[LAK on r2SCAN geometries] amorphous InGaZnO4, O atom (bonded to 2 In and 2 Zn; 3.26 Å from the defect) at an O vacancy holding one H (charge -1; as H on metal; the missing O was bonded to 3 In and 1 Zn; nearest metals Zn at 1.5 Å, Zn at 1.7 Å, Zn at 1.8 Å, Zn at 2.4 Å and Zn at 3.2 Å) (remark: such values missed their lab check; a learned potential made the glass; metals trap two of the electrons, and in HSE06 such forms are almost never as stable as charge +1; includes a lasting rearrangement of the glass): oxygen-17 quadrupolar coupling C_Q = -2.84 MHz
[transition-state theory on rev-vdW-DF2//r2SCAN+rVV10] a-SiO2 with 4.1 F/nm², reaction F* + HfCl4 → Cl* + HfFCl3, 1.45 nm² cell, gas at 10 Pa (remark: this method missed its lab check on sticking probabilities; an unconfirmed saddle; one patch of a glass that a learned potential made; the slab has a lower form; with estimated vibrations): log10 of the net turnover frequency in s⁻¹ at 150 °C, neglecting competing reactions = -7.4, log10 of the net turnover frequency in s⁻¹ at 250 °C, neglecting competing reactions = -6.1, log10 of the net turnover frequency in s⁻¹ at 350 °C, neglecting competing reactions = -5.1, log10 of the net turnover frequency in s⁻¹ at 450 °C, neglecting competing reactions = -4.4
[HSE06 ΔSCF on r2SCAN geometries] diamond cubic Si [Fd-3m], S on Si's site next to Sn on Si's site, charge +2, atom: Sn with 3 Si at 2.53 Å and 1 S at 2.69 Å, part of the defect (remark: such values missed their lab check, which had only other elements; one k-point can split like atoms by about 0.3 eV): Sn 3d core-level binding energy shift relative to substitutional Sn on the Si site in charge state 0 = 1.44 eV
[transition-state theory on rev-vdW-DF2//r2SCAN+rVV10] amorphous HfO2 with 6.7 OH per 100 Å² of surface, reaction HCOOH → O2CH* + H* (by O-H scission), 1.19 nm² cell, gas at 10 Pa (remark: this method missed its lab check on sticking probabilities; one patch of a glass that a learned potential made; the saddle may be that of another motion; with estimated vibrations): log10 of the surface reaction rate constant relative to the adsorbed state, k in s⁻¹, T = 250 °C = 9.8
[HSE06 (partly with r2SCAN force constants) + T-matrix and Boltzmann transport] β-Ga2O3 [C2/m], Ca on Ga's site, octahedral Ga site, charge -1, no free-carrier scattering, 1e20 defects/cm³, averaged over directions (remark: the same calculation in r2SCAN missed its lab check on dopants that give free carriers; the defect's scattering is probably a little low): lattice thermal conductivity at 300 K with defect scattering from force-constant changes only = 14.5 W/(m K)
[ωB97M-V/SMD//B3LYP-D4 with 12 explicit outer waters] dissociation of [MoO2(C2O4)(OH)(H2O)]⁻ into [MoO3(C2O4)(H2O)]²⁻ and H⁺ in water, ligand, in any protonation state: oxalate (remark: this method missed its lab check; the method's mean absolute error on like measurements is 1.6 log units): acid ionization constant (pK_a) at 25 °C = 2.3, standard Gibbs energy of reaction (ΔrG°) at 25 °C = 13.1 kJ/mol
[rev-vdW-DF2] atomic Ru adsorbed on Ru(0001) precovered with 9.8 CO per nm², 1.02 nm² cell (remark: this method missed its lab check on clean surfaces): formation energy relative to the Ru bulk phase = 1.45 eV, change in adsorption energy relative to the clean surface (positive = weaker binding) = 0.11 eV
[rev-vdW-DF2] Mo(CH3C(CH2)(CH3)N)((CH3)3CN)(N(CH3)2)2 adsorbed on Mo(110) (remark: some starts fell apart, so it may be short-lived): shortest bond from adsorbate Mo to surface Mo = 2.55 angstrom, shortest interfacial C–Mo bond, adsorbate C to surface Mo = 2.24 angstrom, shortest interfacial H–Mo bond, adsorbate H to surface Mo = 2.05 angstrom, shortest interfacial N–Mo bond, adsorbate N to surface Mo = 2.10 angstrom, length of the C–H bond in the adsorbed state = 1.15 angstrom, longest intra-adsorbate C-C bond length = 1.57 angstrom
[r2SCAN with HSE06 band edges] CuAu-I AlGaAs2, chromium substitutional on aluminum, an ordered alloy (remark: this method missed its lab check on levels): ZPL (h⁺ capture at q = -1) = 1.05 eV, Franck–Condon shift for hole capture at charge -1 = 0.14 eV, average phonon energy for hole capture in charge state -1 = 22 meV, lower bound to the Huang-Rhys S factor for hole capture at a centre in charge state -1 = 6.1, classical barrier for nonradiative hole capture in charge state -1 = 1.53 eV, spectral width of the emission at T = 300 K (h⁺ capture, initial q = -1) = 0.20 eV
[HSE06 (partly with r2SCAN force constants) + T-matrix and Boltzmann transport] zinc-blende AlAs [F-43m], Sn on As's site, charge -1, no free-carrier scattering, 1e20 defects/cm³ (remark: the same calculation in r2SCAN missed its lab check on dopants that give free carriers; the defect's scattering is probably a little low): κ_lat at 300 K with boundary scattering (L = 20 nm) = 7.17 W/(m K), κ_lat at 300 K with boundary scattering (L = 100 nm) = 15.4 W/(m K), κ_lat at 300 K with boundary scattering (L = 1000 nm) = 29.1 W/(m K)
[r2SCAN+rVV10] free-standing θ-Al2O3(001) slab (C2/m) with 6 cation layers, indexed on a 11.8 × 2.9 × 5.6 Å cell, 2×1 cell, with 5 H2O taken up on each face per 34 Å² cell (remark: not checked against measurements): ΔE vs. bulk α phase (R-3c) + free H2O at 0 K = -137.9 meV per cation, energy of the crystal that it was cut from relative to the bulk α (corundum, R-3c) phase = 76.9 meV per cation
[RPBE//rev-vdW-DF2] surface reaction RhH(CO)4_ads → RhH(CO)3_ads + CO_ads over Rh(111) (remark: the barrier may be far too high, as the path may not begin at the reactant's lowest pose; it probably has a faster way to split): apparent activation energy relative to the gas-phase reactant = -1.79 eV
[transition-state theory on optB88-vdW//r2SCAN+rVV10] W (110), bare, dichlorobis(cyclopentadienyl)hafnium adsorbed on a full inhibitor layer of acetylacetone (enol) (bound by Hacac → C5H7O2* + ½ H2; 2.7 per nm²), 1.48 nm² cell, gas at 10 Pa (remark: not checked against measurements; with estimated vibrations): log10 of the equilibrium fractional coverage by the intact molecule at 250 °C, ignoring reactions = -8.3
[GGA-PBEsol] polar orthorhombic (Pca21) ZrO2 with Gd on 6.25% of the cation sites and compensating vacancies on 1.56% of the O sites, (001) film at +3% biaxial strain, one quasi-random Zr30Gd2O63 cell, single domain, axis 1 the long one and 3 along the polarization as counted from fluorite (remark: not checked against measurements): stiffness matrix element C11 = 175 GPa, stiffness matrix element C22 = 310 GPa, stiffness matrix element C33 = 314 GPa, stiffness matrix element C23 = 99 GPa, stiffness matrix element C13 = 61 GPa, stiffness matrix element C12 = 38 GPa
[transition-state theory on r2SCAN+rVV10] bare TiN(100) surface, tetrakis(dimethylamido)molybdenum adsorbed on a full inhibitor layer of butanethiol (bound by BuSH → C4H9S* + ½ H2; 5.6 per nm²), less one molecule per cell,, 1.78 nm² cell, gas at 10 Pa (remark: not checked against measurements; its electronic state is in doubt; the reference layer relaxed to a lower form; with estimated vibrations): log10 of the equilibrium fractional coverage by the intact molecule at 250 °C, ignoring reactions = -9.1
[HISS] substitutional F on the O site in amorphous In-Ga-O (In:Ga = 2:1), at an O site originally bonded to Ga at 1.85 Å, Ga at 1.87 Å, In at 2.30 Å, Fermi level at the conduction band minimum, against ½F2 and ½O2 (remark: a learned potential made the glass; not checked against measurements; one site in one model; may include the glass's own relaxation): E_f (q = +1) = -0.81 eV, E_f (q = -1) = 1.33 eV